Simulation summary

SrHOBr in P63mc, (11-20) surface, 6.2 Å film by MS-PBEl -> VBM depth below vacuum 5.88 eV
HfO2, (100) thin film, roughly 7 angstroms thick by HSEsol -> E_vac − E_CBM 1.66 eV